Calculated properties

Pt$_{2}$Mo$_{2}$TiHf$_{3}$ (I4mm, no. 107); DFT (r2SCAN); ρ: 13.86 g cm⁻³; average nearest-neighbor distance: 2.799 angstrom; cell parameter a: 4.665 angstrom; cell parameter along the c axis: 12.84 angstrom; mean nearest-neighbour (NN) distance of hafnium for a coordination number of 14: 3.023 angstrom; mean nearest-neighbour (NN) distance of titanium for a coordination number of 14: 3.008 angstrom
Fr₂SbIBr₄ (I4mm); DFT (r2SCAN); ρ: 4.648 g cm⁻³; average nearest-neighbor distance: 3.071 angstrom; cell parameter a: 8.434 angstrom; cell parameter along the c axis: 10.19 angstrom; avg. NN distance at the Sb site (5 neighbors): 2.797 angstrom
Ga3AsS2 (Immm); DFT (r2SCAN); ρ: 5.333 g cm⁻³; average nearest-neighbor distance: 2.588 angstrom; cell parameter a: 3.712 angstrom; unit cell dimension b: 5.229 angstrom; cell parameter along the c axis: 11.17 angstrom; avg. NN distance at the Ga site (6 neighbors): 2.625 angstrom
GaCsBr$_{3}$ (C2/m, no. 12); DFT (r2SCAN); ρ: 3.699 g cm⁻³; average nearest-neighbor distance: 2.671 angstrom; cell parameter a: 13.29 angstrom; unit cell dimension b: 7.679 angstrom; cell parameter along the c axis: 8.705 angstrom; cell angle beta (conventional cell): 116.6 °
Bi$_{2}$BaS$_{4}$ (Cmcm, no. 63); hybrid DFT (HSE06); ρ: 5.924 g cm⁻³; average nearest-neighbor distance: 2.806 angstrom; cell parameter a: 4.101 angstrom; unit cell dimension b: 13.50 angstrom; cell parameter along the c axis: 13.84 angstrom; avg. NN distance at the Ba site (6 neighbors): 3.180 angstrom
PN$_{2}$Cl$_{5}$ (P1, no. 1); rVV10; ρ: 1.919 g cm⁻³; average nearest-neighbor distance: 1.849 angstrom; cell parameter a: 5.837 angstrom; unit cell dimension b: 5.963 angstrom; cell parameter along the c axis: 6.325 angstrom; first-shell ⟨d⟩ at the Cl site: 2.108 angstrom
Al$_{5}$Ru$_{3}$ (Amm2, no. 38); DFT (r2SCAN); ρ: 6.430 g cm⁻³; average nearest-neighbor distance: 2.561 angstrom; cell parameter a: 2.974 angstrom; unit cell dimension b: 7.088 angstrom; cell parameter along the c axis: 10.73 angstrom; avg. NN distance at the Ru site (12 neighbors): 2.720 angstrom
Nb$_{8}$Te$_{3}$Se (I4mm, no. 107); r²SCAN+D3(BJ); ρ: 7.976 g cm⁻³; average nearest-neighbor distance: 2.796 angstrom; cell parameter a: 4.872 angstrom; cell parameter along the c axis: 21.14 angstrom; mean nearest-neighbour (NN) distance of selenium for a coordination number of 5: 2.693 angstrom; mean nearest-neighbour (NN) distance of tellurium for a coordination number of 5: 2.883 angstrom
scandium orthoaluminate (ScAlO$_{3}$) (R3c, no. 161); DFT (r2SCAN); ρ: 4.082 g cm⁻³; average nearest-neighbor distance: 1.910 angstrom; cell parameter a: 5.068 angstrom; cell parameter along the c axis: 13.16 angstrom; avg. NN distance at the Sc site (6 neighbors): 2.127 angstrom [experiment: ScAlO3 (perovskite, Pnma): density 4.28 g/cm³]
Rb2MnBr4 (I4/mmm); DFT (r2SCAN) (remark: not the ground state); ρ: 3.731 g cm⁻³; average nearest-neighbor distance: 2.892 angstrom; cell parameter a: 5.345 angstrom; cell parameter along the c axis: 17.00 angstrom; avg. NN distance at the Mn site (6 neighbors): 2.676 angstrom
Ga$_{4}$N$_{2}$AsSb (Pmm2, no. 25); DFT (r2SCAN); ρ: 5.777 g cm⁻³; average nearest-neighbor distance: 2.151 angstrom; cell parameter a: 3.224 angstrom; unit cell dimension b: 8.165 angstrom; cell parameter along the c axis: 5.500 angstrom; mean nearest-neighbour (NN) distance of gallium for a coordination number of 2: 2.063 angstrom
Nb2PbC (P63/mmc); DFT (r2SCAN); ρ: 10.16 g cm⁻³; average nearest-neighbor distance: 2.419 angstrom; cell parameter a: 3.307 angstrom; cell parameter along the c axis: 13.98 angstrom; avg. NN distance at the Pb site (12 neighbors): 3.183 angstrom
FeTi$_{5}$ (P4/mmm, no. 123); DFT (r2SCAN); ρ: 5.194 g cm⁻³; average nearest-neighbor distance: 2.706 angstrom; cell parameter a: 2.952 angstrom; cell parameter along the c axis: 10.83 angstrom; first-shell ⟨d⟩ at the Ti site: 2.941 angstrom
Ni$_{5}$Co$_{2}$Fe (P2/m, no. 10); DFT (r2SCAN); ρ: 9.024 g cm⁻³; average nearest-neighbor distance: 2.443 angstrom; cell parameter a: 4.935 angstrom; unit cell dimension b: 3.530 angstrom; cell parameter along the c axis: 5.448 angstrom; cell angle beta (conventional cell): 115.1 °
Hg$_{3}$S$_{2}$Se (Cmc2$_{1}$, no. 36); DFT (r2SCAN); ρ: 7.585 g cm⁻³; average nearest-neighbor distance: 2.584 angstrom; cell parameter a: 12.76 angstrom; unit cell dimension b: 7.360 angstrom; cell parameter along the c axis: 6.946 angstrom; avg. NN distance at the Hg site (4 neighbors): 2.605 angstrom
AuNa$_{5}$O$_{2}$Te (P4/mmm, no. 123); DFT (r2SCAN); ρ: 4.096 g cm⁻³; average nearest-neighbor distance: 2.328 angstrom; cell parameter a: 4.696 angstrom; cell parameter along the c axis: 8.669 angstrom; avg. NN distance at the Na site (2 neighbors): 2.349 angstrom
Al$_{2}$GaIn$_{5}$O$_{12}$ (P1, no. 1); hybrid DFT (HSE06); ρ: 6.478 g cm⁻³; average nearest-neighbor distance: 1.968 angstrom; cell parameter a: 6.083 angstrom; unit cell dimension b: 6.109 angstrom; cell parameter along the c axis: 6.142 angstrom; mean nearest-neighbour (NN) distance of indium for a coordination number of 6: 2.173 angstrom
LaCuS2 (P-421m); DFT (r2SCAN); ρ: 4.755 g cm⁻³; average nearest-neighbor distance: 2.536 angstrom; cell parameter a: 6.407 angstrom; cell parameter along the c axis: 4.535 angstrom; avg. NN distance at the La site (6 neighbors): 2.867 angstrom [experiment: LaCuS2 (monoclinic, P21/c): density 5.29 g/cm³ (single crystal, directly measured density)]
silver(I) phosphide (Ag$_{3}$P) (Pmmn, no. 59); DFT (r2SCAN); ρ: 8.657 g cm⁻³; average nearest-neighbor distance: 2.797 angstrom; cell parameter a: 4.647 angstrom; unit cell dimension b: 5.705 angstrom; cell parameter along the c axis: 5.130 angstrom; avg. NN distance at the P site (12 neighbors): 2.884 angstrom
dipotassium sulfate (K$_{2}$SO$_{4}$) (I4/mmm, no. 139); hybrid DFT (HSE06); ρ: 3.299 g cm⁻³; average nearest-neighbor distance: 1.940 angstrom; cell parameter a: 3.720 angstrom; cell parameter along the c axis: 12.68 angstrom; avg. NN distance at the S site (6 neighbors): 1.748 angstrom [experiment: K2SO4 (arcanite, Pnma): density 2.66 g/cm³]
Li$_{2}$BaTe$_{2}$ (I4/mmm, no. 139); hybrid DFT (HSE06); ρ: 4.766 g cm⁻³; average nearest-neighbor distance: 2.956 angstrom; cell parameter a: 4.403 angstrom; avg. NN distance at the Li site (8 neighbors): 2.944 angstrom
Ga$_{2}$InBN$_{4}$ (R3m, no. 160); DFT (r2SCAN); ρ: 6.046 g cm⁻³; average nearest-neighbor distance: 1.820 angstrom; cell parameter a: 3.136 angstrom; cell parameter along the c axis: 31.06 angstrom; avg. NN distance at the B site (4 neighbors): 1.785 angstrom
Ta2PtPd (Amm2); DFT (r2SCAN); ρ: 16.75 g cm⁻³; average nearest-neighbor distance: 2.764 angstrom; cell parameter a: 4.486 angstrom; unit cell dimension b: 2.790 angstrom; cell parameter along the c axis: 10.51 angstrom; avg. NN distance at the Ta site (7 neighbors): 2.778 angstrom
CaRhSi3 (I4mm); DFT (r2SCAN); ρ: 4.408 g cm⁻³; average nearest-neighbor distance: 2.501 angstrom; cell parameter a: 4.150 angstrom; cell parameter along the c axis: 9.941 angstrom; first-shell ⟨d⟩ at the Si site: 2.445 angstrom